Σ3 (111)[1-10] symmetric tilt grain boundary in fluorite CoSi2; DFT-r2SCAN (remark: may include another fault beside the boundary; a lower structure may exist); shortest Co-Co distance 2.62 angstrom; closest Co-Si distance 2.15 angstrom; shortest Si-Si distance 2.58 angstrom
CoO in R3m; rev-vdW-DF2 (remark: has imaginary modes; open d shells are described poorly without a U); minimum Co-Co distance 3.122 angstrom; d_min(Co-O) 1.877 angstrom; minimum O-O distance 3.122 angstrom
Σ3 (112) twin boundary in B20 CoSi; DFT-r2SCAN; minimum Co-Co distance 2.35 angstrom; minimum Co–Si separation 2.16 angstrom; minimum Si-Si distance 2.56 angstrom
CoP2 in P2_1/c; rev-vdW-DF2; minimum Co-Co distance 2.657 angstrom; d_min(Co-P) 2.197 angstrom; minimum P-P distance 2.235 angstrom